Calculated properties

Crystal, Functional, Reaction enthalpy ΔHr (298 K) [kJ/mol]
gas-phase proton-transfer reaction SiCl₃I + HI → SiCl₂I₂ + HCl, CCSD(T)//ωB97X-D3(BJ), 15.4
gas-phase abstraction Al(CH3CH(CH3)O)(CH3)2 + NH2 → Al(CH3CH(CH3)O)(CH2)(CH3) + NH3, PW6B95-D3(BJ)//ωB97X-D3(BJ), -31.6